Computed values

Na4Rb2KCsTe4 in #107; MACE-MPA-0 (machine-learned potential); formation energy per atom -1.02 eV/atom
Co2MgCa2 in #71; r2SCAN (remark: doubtful: it relaxed to a cell whose proportions differ from the given one's by over 8%); formation energy per atom 0.22 eV/atom
Sn2PtHfS8 in #12; mBEEF (remark: doubtful: it includes the strain energy of another functional's geometry); formation energy per atom -0.69 eV/atom
CaMg2WO6 in R3; r2SCAN; formation energy per atom -2.83 eV/atom
Al6N5As in P31m; r2SCAN; formation energy per atom -1.29 eV/atom
CuAuCa2 in #38; LDA; formation energy per atom -0.49 eV/atom
SrRu2O6 in P-31m; r2SCAN; formation energy per atom -1.58 eV/atom
Pb5CdSe6 in #12; AM05 (remark: doubtful: it includes the strain energy of another functional's geometry); formation energy per atom -0.51 eV/atom
TaMo4 in R-3m; r2SCAN; formation energy per atom -0.10 eV/atom
Ga2Ni3W in #123; PBEsol; formation energy per atom -0.27 eV/atom
LaSc2InN4 in P4/mmm; PBEsol; formation energy per atom -1.10 eV/atom
Al2GaLu2N5 in #119; PBEsol; formation energy per atom -1.20 eV/atom